* ordered AlP0.75As0.25 (Amm2), (001) in-plane biaxial strain of +2%, no out-of-plane cell relaxation: GGA-PBE calculated bandgap energy 1.46 eV